Computed values

CaN₄P₂ in Cc, conduction electrons
functional: HSE06 + SOC
highest power factor over relaxation time (300 K): 16 ×10¹⁰ W/(m K² s)
highest power factor over relaxation time (600 K): 38 ×10¹⁰ W/(m K² s)
highest power factor over relaxation time (900 K): 54 ×10¹⁰ W/(m K² s)

BiO₆TeY in P3̄1c, conduction electrons
functional: r2SCAN + SOC
highest power factor over relaxation time (300 K): 14 ×10¹⁰ W/(m K² s)
highest power factor over relaxation time (600 K): 29 ×10¹⁰ W/(m K² s)
highest power factor over relaxation time (900 K): 34 ×10¹⁰ W/(m K² s)

barite-type O₄SSr, conduction electrons
functional: r2SCAN + SOC
highest power factor over relaxation time (300 K): 2.9 ×10¹⁰ W/(m K² s)
highest power factor over relaxation time (600 K): 8.0 ×10¹⁰ W/(m K² s)
highest power factor over relaxation time (900 K): 14 ×10¹⁰ W/(m K² s)

indium phosphide (InP), conduction electrons
functional: HSE06 + SOC
highest power factor over relaxation time (with a coefficient of at least 100 microvolt per K, 900 K): 5.8 ×10¹⁰ W/(m K² s)

ordered In₀.₈₇₅Ga₀.₁₂₅P in F4̄3m, conduction electrons
functional: HSE06 + SOC
highest power factor over relaxation time (300 K): 1.2 ×10¹⁰ W/(m K² s)
highest power factor over relaxation time (600 K): 3.3 ×10¹⁰ W/(m K² s)
highest power factor over relaxation time (900 K): 7.0 ×10¹⁰ W/(m K² s)

Cu2CdGeSe3S in Cm, holes
functional: r2SCAN + SOC
remark: The undoped crystal's own electrons and holes change the coefficient by 10 μV/K or more up to 10¹⁹ per cm³ at 600 K and up to 10²⁰ at 900 K, and the second set's often at heavier doping and lower temperature too. Those values, of which some even have their sign reversed, hang on the gap, and on giving electrons and holes the same relaxation time. r2SCAN usually makes a gap too narrow. HSE06 gives these bands a gap of 0.97 eV
highest power factor over relaxation time (with a coefficient of at least 100 microvolt per K, 300 K): 15 ×10¹⁰ W/(m K² s)

La₂OTe₂ in Ibam, holes
functional: HSE06 + SOC
highest power factor over relaxation time (300 K): 2.8 ×10¹⁰ W/(m K² s)
highest power factor over relaxation time (600 K): 8.9 ×10¹⁰ W/(m K² s)
highest power factor over relaxation time (900 K): 17 ×10¹⁰ W/(m K² s)

Ba(BF4)F in Pmn21, holes
functional: HSE06 + SOC
remark: The holes are so heavy that they may hop rather than move in bands, which the calculation assumes
highest power factor over relaxation time (300 K): 8.4 ×10¹⁰ W/(m K² s)
highest power factor over relaxation time (600 K): 6.7 ×10¹⁰ W/(m K² s)
highest power factor over relaxation time (900 K): 5.8 ×10¹⁰ W/(m K² s)